Computed values

Compound; Symmetry; Case; Functional; Remark; Result
bare Rh(100) following nitrogen adsorption, 10.5 × 10¹⁴ cm⁻² N added; -; reaction NH3(g) → N(surface) + 3/2 H2(g), 1.15 nm² supercell; r²SCAN+rVV10; "this method missed its lab check; a rebuilt layer, which a real surface needn't reach; its electronic state is in doubt; r2SCAN+rVV10's magnetism here may be an artefact"; cumulative average reaction energy up to this coverage, starting from zero 0.80 eV
an O vacancy near the interface of Si4O5N2 on Si(001); -; 1.3 Å into the Si from interface 2, total charge +1, reaction: Si-H-Si → Si-Si + H on a nearby anion; DFT (r2SCAN); "one path at one site in one model; not checked against measurements"; forward barrier height 1.40 eV
amorphous In-Zn oxide (In:Zn = 1:2); -; "H atom (neighbours Zn at 1.81 Å (which has 4 O), In at 1.90 Å (4 O); nearest O at 2.54 and 2.59 Å) at an O vacancy with one H 4.2 Å away (charge -1; as H on metal; the missing O was bonded to 2 In and 2 Zn; the metals nearest to the vacant site are In at 1.6 Å, Zn at 2.0 Å, Zn at 2.5 Å, In at 3.1 Å and Zn at 3.3 Å)"; HSE06 on r²SCAN geometries; "such values missed their lab check, which had only other elements; a learned potential made the glass; it may ionize in a larger cell; metals trap two of the electrons, and in HSE06 such forms are almost never as stable as charge +1; the sign means little, as η is near 1"; "nuclear quadrupole coupling constant C_Q of ²H 0.031 MHz; quadrupolar asymmetry 0.90"
amorphous phase of In-Ga-Zn-O with 1:1:4 cation stoichiometry; -; "Zn atom (neighbours O at 1.94, 2.03 and 2.04 Å; H at 1.69 Å; nearest metal Zn at 2.67 Å; 1.69 Å from the defect) at an O vacancy holding one H (charge +1; as H on metal; the missing O was bonded to 1 In and 3 Zn; nearest metals Zn at 1.8 Å, Zn at 1.8 Å, Zn at 2.0 Å, In at 2.4 Å and Ga at 3.6 Å)"; DFT (r2SCAN); "not checked against measurements; a learned potential made the glass; without the cell's charged background, about 0.2 eV higher per unit of positive charge; with the core hole its sign may differ"; "Zn 1s binding energy shift in the initial-state approximation, relative to the Zn mean in the pristine film 1.27 eV; Zn 1s binding energy shift in the initial-state approximation, relative to the same atom without the defect 0.72 eV"
self-supporting (101)-cut sheet of tetragonal anatase (I41/amd) TiO2 made up of 6 layers of cations; -; 2 La_Ti and 1 V_O in a bare 2×1 cell of 39 Å², dopants in the first subsurface cation layer; r²SCAN+rVV10; not checked against measurements; "solution energy (taking up hexagonal La2O3 and giving off rutile TiO2) 0.439 eV per La; change in E_vac(dopant side) − E_vac(far side) due to doping -0.33 eV"
(CH3)2NNH2* → CH3N(CH2)NH2* + H* step on ruthenium(0001) carrying 1.9 preadsorbed 1,3-cyclohexadiene (chd) molecules per nm²; -; 1.59 nm² cell, chd: 1,3-cyclohexadiene; RPBE//rev-vdW-DF2; the clean surface's cell may differ in width; change in transition-state energy from the clean surface, with both energies relative to the gas 0.72 eV
bare InAs(110); -; "etch step (*As)(*AsH)(*F)InF2 → the surface without it + InF3(g) (InF3 leaving; once the site has reacted with 3 HF), 1.57 nm² cell"; ωB97M-V//r²SCAN+rVV10; "not checked against measurements; it's only for a move to another site"; ΔE_rxn (to adsorbed products) 0.20 eV
monoclinic HfO2; P21/c; interstitial W, net spin 1 μB at charge -1 and 0 μB at charge -2; DFT (r2SCAN); "the carrier changes its orbital on the way; such barriers missed their lab check, and real ones can be far lower"; "classical barrier to electron trapping by the defect in charge state -1, from configuration-coordinate curves 0.15 eV; electron capture barrier from Marcus theory (initial charge state -1) 0.09 eV"
a-In-Ga-O (cation ratio In:Ga = 2:1); -; "O atom (bonded to 2 In and 1 Ga; 3.89 Å from the defect) at interstitial H (charge -1; as H on metal; nearest metals Ga at 1.7 Å, In at 2.2 Å, In at 2.8 Å, Ga at 2.9 Å and Ga at 3.1 Å)"; LAK on r²SCAN geometries; "such values missed their lab check; a learned potential made the glass; the structure isn't a minimum in HSE06; usually not the lowest form at this charge"; ¹⁷O QCC (C_Q) 5.26 MHz
Ge(110) with a monolayer of H (one on each outermost Ge atom); -; etch step (*Ge)(*GeH)2Ge(OH) + HF(g) → (*GeH)2GeF(OH) + *GeH (HF breaking the Ge-Ge back bond), cell area 1.36 nm²; r²SCAN+rVV10; this method missed its lab check on barriers; "activation energy from the adsorbed state 1.86 eV; transition-state energy relative to the separated reactants 1.31 eV; reverse activation energy 1.35 eV"
GaP; -; substitutional barium on the gallium site (Ba_Ga); r²SCAN with HSE06 band edges; this method missed its lab check on levels; "zero-phonon line (ZPL) for electron capture at q = 0 1.14 eV; lattice relaxation energy for electron capture by the 0 charge state 0.27 eV; ⟨ħω⟩ (e⁻ capture, initial q = 0) 33 meV; lower-bound estimate of the Huang–Rhys parameter S for electron trapping in charge state 0 8.0; classical barrier height Eb for radiationless electron capture at defect charge 0 0.71 eV; luminescence band width at 300 K for capture of an electron by the defect with charge 0 0.30 eV"
luzonite-type Ga0.75Al0.25As; -; substitutional phosphorus on the gallium site (P_Ga), alloy with ordered site occupancies; DD-RSH-CAM; -; "double donor level (2+/1+) above Ev 0.77 eV; double donor level (2+/1+) below Ec 1.12 eV; donor level (1+/0) above Ev 1.10 eV; donor level (1+/0) below Ec 0.79 eV; acceptor level (0/1−) above Ev 1.64 eV; acceptor level (0/1−) below Ec 0.26 eV"
inward diffusion of O at the Al/Ru-terminated RuAl(110) surface; -; the most weakly bound atom of an adsorbed layer of 5.3 O atoms/nm² (4 per cell), with the others left on the surface, from its most stable site on the surface to that up to 2.15 Å deep; BEEF-vdW + harmonic transition-state theory on rescaled rev-vdW-DF2 geometries and vibrations; not checked against measurements; "decadic logarithm of the 200 °C rate coefficient in s⁻¹ -5.0; decadic logarithm of the 300 °C rate coefficient in s⁻¹ -1.9; decadic logarithm of the 400 °C rate coefficient in s⁻¹ 0.3"
Nb; Im-3m; Ru on Nb's site at the 1/2⟨111⟩ 71° mixed dislocation, Burgers vector 1/2⟨111⟩, line along ⟨111⟩, glide plane (110), one defect per 8.5 Å of line; RPBE on PBEsol geometries; the same calculation in r2SCAN missed its lab check in other metals; binding energy to the dislocation (positive = attractive) 0.18 eV
Te-doped 2H-WSe2 (P63/mmc, 6.25% of Se sites substituted, 2.0×10²¹ cm⁻³); -; layered bulk, neutral dopants in a periodic supercell, undoped r2SCAN+rVV10 lattice parameters, without SOC; HSE06 on r²SCAN+rVV10 geometries; not checked against measurements; "number of free carriers each dopant contributes to the host bands 0.00; calculated Eg (undoped host) 1.496 eV; calculated eigenvalue gap between occupied and empty bands of the doped system on the k-mesh used 1.419 eV"
amorphous phase of In-Ga-Zn-O with 1:3:6 cation stoichiometry; -; "Ga atom (bonded to 4 O; 3.67 Å from the defect) at an O vacancy (charge 0; the missing O was bonded to 2 Ga and 2 Zn; nearest metals Ga at 1.5 Å, Zn at 1.6 Å, Zn at 2.3 Å, Ga at 2.7 Å and Ga at 3.5 Å)"; HSE06 on r²SCAN geometries; "such values missed their lab check; a learned potential made the glass; the sign means little, as η is near 1"; NQCC C_Q for Ga-71 -17.4 MHz
H-passivated Si(100)-2×1 surface made up of H–Si–Si–H dimers; -; "band of the skeletal bend at C bonded to two C and O (mixed with the rock of CH3 bonded to C; antisymmetric Ir-O stretch of O bonded to C and Ir; the 2nd highest in wavenumber of 4 such; 6 modes per cell) at the reacting site after the step Si-H* + Ir(acac)3 → Si-Ir(acac)2* + Hacac, 1.2 nm² surface cell"; r²SCAN+rVV10; the product may have lower forms; weight of the assigned motion in the band 50 %
one Ta adatom on the Al(111) surface biaxially compressed by 1.5%; -; -; DFT (PBEsol); not checked against measurements; surface migration energy by the hopping mechanism, easiest direction 0.179 eV
non-crystalline SiO2 bearing 4.1 surface OH groups per nm²; -; "reaction O-H* + O-B(OiPr)2* → (O)2B(OiPr)* + iPrOH (later ligand exchange; following O-H* + B(OiPr)3 → O-B(OiPr)2* + iPrOH; the grafted B is bonded to one O of the surface), cell area 1.45 nm²"; HSE06-D3(BJ)//r²SCAN+rVV10; "r2SCAN+rVV10 missed its lab check on barriers; one patch of a glass that a learned potential made"; "barrier height ΔE‡ 1.03 eV; Ea,rev (from adsorbed products) 0.35 eV; largest energy rise from any state to any later state along the reaction coordinate, including product desorption 1.07 eV"
ZnO; -; pair made of substitutional copper on the zinc site and substitutional silicon on the zinc site (Cu_Zn–Si_Zn), charge +2, C1 symmetry, local vibrational mode: the 3rd highest of 4, mainly a stretch of O-Si; DFT (r2SCAN); its lab check passed, but had no case like this; "Δω_harm (²⁸Si→³⁰Si at defect Si) -11.9 1/cm; change in harmonic vibrational frequency on ¹⁸O labelling of one ¹⁶O lying 1.67 Å from the Si of the defect -10.9 1/cm"
rutile TiO2; P42/mnm, #136; substitutional molybdenum on the titanium site (Mo_Ti), N↑ − N↓ equivalent to 1 μB at q = +1 and 2 μB at q = 0; hybrid DFT (HSE06); "depends on the cell's size; such barriers missed their lab check, and real ones can be far lower"; "classical barrier to electron trapping by the defect in charge state +1, from configuration-coordinate curves 0.00 eV; electron capture barrier from Marcus theory (initial charge state +1) 0.00 eV"
SiH3CH3(ads) → SiH2CH3(ads) + H(ads) on Si-terminated CoSi2(111) at an EtCp precoverage of 3.4 nm⁻²; -; supercell area of 1.49 nm²; harmonic transition-state theory on optB88-vdW//rev-vdW-DF2; "the same calculation in rev-vdW-DF2 missed its lab check on clean surfaces' barriers; the layer has a lower arrangement that the search missed; the barrier may be too high, as the path starts above the reactants' lowest state"; "log10(kf/s⁻¹) at 200 °C -3.1; log10(kf/s⁻¹) at 300 °C -0.6; log10(kf/s⁻¹) at 400 °C 1.1; log10 of the reactive sticking probability at 300 °C, assuming no blocking by the layer -12.0"
GaSb (F-43m) with a substitutional carbon concentration of 1.1×10²¹ cm⁻³ (6.25% of the gallium sublattice); -; ordered neutral dopants, r2SCAN+rVV10 lattice parameters of the pristine host, spin-orbit coupling neglected; LAK on r²SCAN geometries; "not checked against measurements; its carriers are neither clearly free nor bound"; "shift of the valence band maximum on doping, referenced to the host atomic cores -0.072 eV; unfolded spectral weight of the valence band maximum 92 %; C-projected weight of the valence-band edge 1.3 %; exchange splitting of the valence band maximum (minority minus majority spin) 0.009 eV"
zinc blende BN; -; pair made of substitutional carbon on the boron site and substitutional magnesium on the boron site (C_B–Mg_B), charge -1, spin 1/2, about C1 symmetry, nucleus: B with 4 N at 1.54 to 1.57 Å, 2.31 Å from the atom with the most spin; hybrid DFT (HSE06); "this charge is never the stable one; in a test radical the isotropic part was over 25% off the all-electron value"; "smallest-magnitude principal value of the ¹¹B hyperfine tensor 12.4 MHz; intermediate-magnitude principal value of the ¹¹B hyperfine tensor 14.5 MHz; principal ¹¹B hyperfine coupling constant with the largest absolute value 17.3 MHz; core contribution to A_iso(¹¹B) -0.78 MHz"
clean Cu(111); -; "C atom (in C4O4W; bonded to O and W; one of 2 alike) of the adsorbed product of the step W(CO)5* → W(CO)4* + CO* (earlier: W(CO)6 dissociates at its bond to CO), surface concentration Γ = 1.14 nm⁻²"; r²SCAN+rVV10; the product may have lower forms; "length of the C–O bond 1.15 angstrom; length of the C–W bond 1.96 angstrom; vertical offset Δz from the highest non-H atom of the pre-adsorption surface 2.9 angstrom"
shorted thin-film capacitor of wurtzite-structured Al0.67Sc0.33N(0001) with Ti-terminated TiN(111) as top and bottom electrodes; -; 8 cation planes thick, ordered alloy with zigzag chains of the rarer cation, rock-salt TiN strained to fit the film, abrupt single-domain model, polarized from bottom to top, with one added N atom in the top electrode, one per 55 Å², neutral cell; RPBE on r²SCAN+rVV10 geometries; "not checked against measurements; the electrode is strained by up to 5.6%"; uncorrected formation energy of the extra N referenced to N2 at 0 K 5.34 eV
isolated Zr adatom at a close-packed step edge of V(110); -; -; r²SCAN+rVV10; "this method missed its lab check on barriers; the search for paths was incomplete; the program warned about an electronic state"; "hop barrier on the terrace at the top of the step 0.124 eV; hop barrier for an adatom attached at the step's foot, moving along the step 0.386 eV; Ea for step descent by hopping (initial state at the upper step edge) 1.762 eV; saddle-point energy for hopping down the step relative to the terrace-diffusion saddle point 1.637 eV; Ehrlich–Schwoebel barrier for exchange (step-descent saddle energy minus terrace saddle energy) 0.660 eV"
a-In-Zn-O (cation ratio In:Zn = 1:5); -; "O atom (bonded to 1 In and 3 Zn; 3.76 Å from the defect) at interstitial H (charge -1; as a hydroxyl; nearest metals Zn at 2.4 Å, Zn at 2.4 Å, Zn at 2.5 Å, Zn at 2.6 Å and Zn at 2.6 Å)"; DFT (r2SCAN); "not checked against measurements; a learned potential made the glass; it may ionize in a larger cell; metals trap two of the electrons, and in HSE06 such forms are almost never as stable as charge +1; includes a lasting rearrangement of the glass; without the cell's charged background, about 0.2 eV higher per unit of positive charge; with the core hole its sign may differ"; "O 1s binding energy shift in the initial-state approximation, relative to the O mean in the pristine film 0.62 eV; O 1s binding energy shift in the initial-state approximation, relative to the same atom without the defect 0.07 eV"
restructured variant of non-crystalline Si3N4 carrying both NH and F; -; one impact of a neutral 25 eV Cl atom, 0° incidence, line of flight 1.77 Å from H located 0.7 Å above the top and 1.30 Å from N located at the top, surface temperature 0 K, at the frame of greatest force on the projectile; r²SCAN molecular dynamics; "one trajectory, not a mean; a learned potential made the glass"; "force acting on the projectile 30.0 eV/Å; projectile–Si nearest-neighbor distance 1.61 angstrom; depth of the projectile relative to the highest host atom (positive below, negative above) 0.05 angstrom; kinetic energy (KE) of the impinging particle 6.80 eV"
hydroxylated bixbyite In2O3(111) surface with a bridging OH density of 3.4 nm⁻²; -; "reaction O-InMe2* + O3 → O-InMe(OOOMe)* (oxidant's insertion; following O-H* + InMe3 → O-InMe2* + CH4; the grafted In is bonded to one O and one OH of the surface), 1.78 nm² supercell"; HSE06-D3(BJ)//r²SCAN+rVV10; not checked against measurements; reaction energy relative to the separated reactants -3.02 eV
Al(C2H5)3 adsorbed on the Al/Ni-terminated (110) surface of NiAl precovered with 3.0 Me-amd per nm²; -; 1.64 nm² cell, Me-amd: N,N'-dimethylacetamidinate; rev-vdW-DF2; this method missed its lab check on clean surfaces; ΔE_ads (negative for stable adsorption) -0.56 eV
oxidation of the Si-H bond of SiH(NH2)2-H (H-rich nitride or polysilazane cluster model) by H2O2(aq); -; microsolvated by 3 additional H2O, c(etchant) = 1 mol/L, oxidation in multiple steps; DLPNO-CCSD(T)/CBS//B3LYP-D4 plus ωB97M-V/SMD solvation; "this method missed its lab check; the change with temperature is unreliable"; log10 of the reaction rate per bond in 1/s from the Eyring equation at 80 °C with 1 M etchant -0.1